Simulation summary

According to PET-OMat-S (machine-learned potential), CsKCd2Cl4Br2 [#139] (remark: doubtful: the cell and its end members may not have kept one structure) has an energy of mixing ΔE_mix (reference states: CsCdCl2Br and KCdCl2Br, both in space group P4/mmm) of 1.127 meV atom⁻¹.